Simulation summary

ScSbSe3 (space group R3m) | HSE06 with spin-orbit coupling | calculated VBM–CBM gap 0.99 eV